Calculated properties

LaPtGa6 (space group #123) | DFT (r2SCAN) | DOS at the Fermi level (SOC included): 0.28 per eV per atom
Sr2Au5Zn2 (space group #123) | DFT (r2SCAN) | DOS at the Fermi level (SOC included): 0.29 per eV per atom
Cs2AgAmI6 (space group Fm-3m) | r2SCAN+rVV10 | DOS at the Fermi level (SOC included): 0.33 per eV per atom
CdBiSb (space group P-1) | r2SCAN+rVV10 | DOS at the Fermi level (SOC included): 0.34 per eV per atom
Ba4PtAg (space group #123) | DFT (r2SCAN) | DOS at the Fermi level (SOC included): 0.66 per eV per atom
YHf2Cu4Si4 (space group #71) | DFT (r2SCAN) | DOS at the Fermi level (SOC included): 0.38 per eV per atom | atomisation energy per atom including spin-orbit effects: 5.16 eV per atom
Ni9PtGe2 (space group #123) | DFT (r2SCAN) | DOS at the Fermi level (SOC included): 1.14 per eV per atom
Au4Ga3Sb3 (space group #156) | DFT (r2SCAN) | DOS at the Fermi level (SOC included): 0.35 per eV per atom